Formula & Space group & Theory & V/N [A^3/atom] \\
\hline
Pt4GeSi & Pmc21 & SevenNet-l3i5 (machine-learned potential) & 15.5 \\
W$_3$NbS$_4$Se$_4$ & P$\bar{6}$m2 & GFN1-xTB (tight binding) & 17.6 \\